Computed values

α-cristobalite SiO2(101) with 4.9 single silanols per nm², band of the Si-O stretch of OH bonded to Si (mixed with the motion of the slab's own bonds; the higher in wavenumber of 2 such; one mode per cell) at the reacting site after the step O-SiH3* + H2O → O-SiH2(OH)* + H2 (earlier: SiH3(NiPr2) binds at O-H and loses NiPr2 as HNiPr2), 1.6 nm² cell
functional: GGA-PBEsol
remark: not checked against measurements; the product may have lower forms
infrared intensity per cell for polarization perpendicular to the surface: 61 km/mol

polar orthorhombic (Pca21) ZrO2 with Sr on 3.12% of the cation sites and compensating vacancies on 1.56% of the O sites, (001) film at +1% biaxial strain, one quasi-random Zr31SrO63 cell, lowest unconstrained path found for polarization reversal in 32 formula units
functional: r2SCAN+rVV10
V_TS per cation: 34.88 Å3
computed energy band gap (at the transition state): 3.98 eV

thiophene adsorbed on bare CoSi2(111), ending in a Si-Co-Si trilayer, coverage 0.91 per nm², intact
functional: r2SCAN+rVV10
distortion energy of the surface on adsorption: 0.30 eV
E(adsorbate in adsorbed geometry) − E(relaxed free adsorbate): 2.20 eV
interaction energy of adsorbate and substrate frozen in their adsorbed geometries: -3.96 eV
non-local dispersion part of the adsorption energy: -0.48 eV

bare W(110), reaction SiMe2Cl2 → SiC2H6* + Cl* + Cl* (SiMe2Cl2 = dichlorodimethylsilane), 1.13 nm² cell
functional: r2SCAN+rVV10
remark: this method missed its lab check on barriers
transition-state energy relative to the adsorbed state: 0.39 eV
transition-state energy relative to the separated reactants: -0.44 eV

elementary step HCOO* + * → CO₂* + H* on Ir(211)
functional: RPBE//rev-vdW-DF2
remark: not checked against measurements
ΔE_rxn (species adsorbed separately): 0.12 eV

zinc-blende aluminum arsenide [F-43m], substitutional boron impurity at the aluminum site (B_Al), neutral
functional: PBEsol (partly with r2SCAN force constants) + T-matrix and Boltzmann transport
remark: the same calculation in r2SCAN missed its lab check
defect concentration giving Δκ_L/κ_L,0 = −10% at 300 K: 1.3e+19 cm^-3
defect concentration giving Δκ_L/κ_L,0 = −50% at 300 K: 2.2e+20 cm^-3

an O vacancy with added 2 F near the interface of amorphous Al2O3 on amorphous InGaZnO4, 1.6 Å into the amorphous InGaZnO4 from interface 2
functional: HSE06 hybrid DFT
remark: one site in one model
total spin magnetic moment (q = 0): 0.00 Bohr magnetons

bare (110)-oriented molybdenum surface, surface Mo atom (bonded to H and 10 Mo; level with the adsorbate-free surface's top heavy atom) beside reacted Ta(NMe2)5 (split into C8H24N4Ta (on Mo) and C2H6N (on Mo)), coverage 0.89 per nm²
functional: PBEsol ΔSCF on r2SCAN+rVV10 geometries
remark: its lab check passed, but had no case like this; other products may be lower
Mo 3d5/2 binding energy (referenced to the Fermi level, calibrated to one measured line): 227.61 eV
Mo 3d5/2 binding energy shift relative to the substrate peak: -0.29 eV

S impurity at the (10-11) symmetric tilt boundary with [1-210] tilt axis in hexagonal close-packed Ru, one solute atom per 0.66 nm²
functional: r2SCAN meta-GGA
remark: not checked against measurements
solute energy at the most stable free-surface site on either side of the fracture, relative to substitutional solution in bulk Ru (negative = segregates): -5.23 eV

gas-phase reaction SiCl2(CH3)2 → SiCl(CH2)(CH3) + HCl
functional: optB88-vdW//PBE0-D3(BJ)
remark: not checked against measurements
heat of reaction, ΔH, at 298 K: 314.6 kJ/mol

WSSe-on-MoSe₂ bilayer in metal-over-metal AbA CbC stacking (S-W-Se, S facing MoSe₂), sites lettered from the bottom, anions in capitals, strained to a common lattice
functional: RPA@PBEsol on r2SCAN+rVV10 geometries
remark: not checked against measurements; sensitive to the layer spacing, which this method didn't relax
ΔE_tot w.r.t. AbA BaB stacking: 17.29 meV per unit cell

gaseous PEtCl2
functional: PBE0-D3(BJ)
P-C bond length (central atom to ligand): 1.835 angstrom
P-Cl bond length (central atom to ligand): 2.063 angstrom
IAO charge on the central P: 0.66 e
q(P) of the central atom from Bader analysis: 1.57 e

tungsten carbide (WC) [P-6m2], free-standing (10-10) nanofilm (thickness 1.77 nm), 14 atomic layers, unlike faces with the top one C-terminated
functional: r2SCAN meta-GGA
remark: magnetic here, unlike the bulk, perhaps spuriously; functionals differ widely on its moments; another spin state competes
Fermi-level DOS per atom: 0.258 states/(eV atom)

a-HfO₂ with an areal fluorine density of 6.7×10¹⁴ cm⁻², ligand transfer F* + SiHCl(CH3)2 → H* + SiFCl(CH3)2, which hands H to a top Hf atom (originally bonded to 5 F and 1 O), 1.19 nm² cell
functional: transition-state theory on rev-vdW-DF2//r2SCAN+rVV10
remark: r2SCAN+rVV10 missed its lab check on barriers; a higher saddle may lie on the way; one patch of a glass that a learned potential made; the barrier may be largely the molecule's release from another site; the products lie above the transition state; the surface is metastable, as it has a lower form
log10(rate/s⁻¹) per free site, from the gas at 1 Torr and 150 °C: -7.5
log10(rate/s⁻¹) per free site, from the gas at 1 Torr and 250 °C: -6.1
log10(rate/s⁻¹) per free site, from the gas at 1 Torr and 350 °C: -5.1
log10 k_ads→TS (s⁻¹) at 150 °C, adsorbed state as reactant: -4.9
log10 k_ads→TS (s⁻¹) at 250 °C, adsorbed state as reactant: -1.7
log10 k_ads→TS (s⁻¹) at 350 °C, adsorbed state as reactant: 0.4

one Ti atom on free-standing graphene with a six-atom hole (one ring) whose 6 rim atoms are replaced by O
functional: HSE06+rVV10 on r2SCAN+rVV10 geometries
remark: the same calculation in r2SCAN+rVV10 missed its lab check; a lower state that displaces an atom of the sheet isn't counted
depth of the deepest binding site below the free-atom energy (positive if bound): 1.56 eV
energy relative to an adatom on the pristine sheet at its deepest site: -0.21 eV

N DB with two Ga back bonds and one Al back bond near the Si₃N₄/Al₀.₂₅Ga₀.₇₅N interfaces on the polar faces, 1.0 Å into the Al0.25Ga0.75N from interface 2, the N face, (000-1), of Al0.25Ga0.75N against Si3N4, total charge 0, reaction: N• + H2 → N-H + H
functional: LC-ωPBE
remark: one path at one site in one model; the dangling bond's spin starts on another atom; the bonds that change differ from those named; the released atom ends up bonded, not free; an end point may not be fully relaxed; more than one step, with one saddle converged; the path dips below its start; not checked against measurements
forward barrier height: 0.17 eV

In-Ga-Zn oxide (amorphous, 5:1:3 metal atomic ratio), In atom (neighbours O at 2.15, 2.16, 2.16, 2.19 and 2.29 Å; nearest metal In at 3.13 Å; 2.47 Å from the defect) at an O vacancy (charge +1; the missing O was bonded to 2 In, 1 Ga and 1 Zn; nearest metals Ga at 2.1 Å, In at 2.2 Å, In at 2.5 Å, Zn at 2.5 Å and In at 3.5 Å)
functional: r2SCAN meta-GGA
remark: not checked against measurements; a learned potential made the glass; the structure isn't a minimum in HSE06; it may ionize in a larger cell; this method's Ga and In couplings were 30 to 70% too small in two measured radicals; the isotropic part lacks core polarization; this form is never the stable one in HSE06
isotropic part of the ¹¹⁵In hyperfine tensor: 747 MHz
principal value of A(¹¹⁵In) with the smallest magnitude: 728 MHz
¹¹⁵In A-tensor principal value (middle by absolute value): 729 MHz
strongest principal hyperfine coupling to the indium-115 nucleus: 783 MHz

gaseous AsHBr, name: bromohydridoarsenic
functional: CCSD(T)//ωB97X-D3(BJ)
remark: not checked against measurements
first vertical ionization energy: 8.77 eV
first adiabatic ionization energy: 8.72 eV
EA_v: 1.48 eV
adiabatic electron affinity (AEA): 1.64 eV
vertical photodetachment energy of the anion: 1.69 eV

bare (0001)-oriented cobalt surface, surface Co atom (bonded to 9 Co, and to C of the adsorbate; 0.1 Å above the adsorbate-free surface's top heavy atom; one of 6 alike) beside reacted InMe3 (split into CH3In (on Co) and 2 × CH3 (on Co)), coverage 1.19 per nm²
functional: r2SCAN on r2SCAN+rVV10 geometries
remark: other products may be lower
Bader effective charge of cobalt in the ground state: 0.12 e
Bader charge on core-ionised Co, counting the hole's positive charge: 0.00 e
local spin magnetic moment on Co in the ground state: 1.83 Bohr magnetons
local spin moment m_s(Co) with the core hole present: 0.48 Bohr magnetons

an O vacancy near the interface of amorphous HfO2 on amorphous SiO2, 2.7 Å into the amorphous HfO2 from interface 1, at a site bonded to 3 Hf, Fermi level at the VBM of amorphous HfO2, against O2 molecules
functional: r2SCAN meta-GGA
remark: one site in one model; includes a wider rearrangement of the stack; not converged with the cell's size; a lower structure may be missing; not checked against measurements
defect formation energy in charge state +2: -0.11 eV

AlH₃Br* + TiBr₃* → TiHBr₃* + AlH₂Br* step on the (110) surface of Al₃Ti with Al termination
functional: harmonic transition-state theory on RPBE//rev-vdW-DF2
remark: the program warned about an electronic state; no saddle was found on the path
log10 of the forward rate constant in s⁻¹ at 200 °C, per site at unit coverages: 10.0
log10 of the forward rate constant in s⁻¹ at 300 °C, per site at unit coverages: 10.6
log10 of the forward rate constant in s⁻¹ at 400 °C, per site at unit coverages: 11.0

polar orthorhombic (Pca21) Hf₀.₅Zr₀.₅O₂ with La on 6.25% of the cation sites and compensating vacancies on 1.56% of the O sites, clamped to the polar phase's (001) plane at 0% biaxial strain, in its own lowest orientation, one quasi-random Hf15Zr15La2O63 cell
functional: HSE06 on r2SCAN+rVV10 geometries
remark: not checked against measurements
E_HOMO − E_HOMO(polar Pca2_1 film), anion-aligned: 0.00 eV
CBM position referenced to the CBM of the polar Pca21 film, using anion alignment: 0.00 eV

gas-phase dissociative ionization e⁻ + AlMe2(vinyl) → AlMe2⁺ + C2H3 + 2 e⁻
functional: ωB97M-V//ωB97X-D3(BJ)
remark: not checked against measurements
thermodynamic threshold energy at 0 K: 10.01 eV

polar orthorhombic (Pca21) HfO2 with Al on 6.25% of the cation sites and compensating vacancies on 1.56% of the O sites, (001) film at -2% biaxial strain, one quasi-random Hf30Al2O63 cell
functional: r2SCAN meta-GGA
remark: not checked against measurements
a lattice parameter: 5.139 angstrom
b-axis lattice constant: 4.910 angstrom
lattice constant c: 5.106 angstrom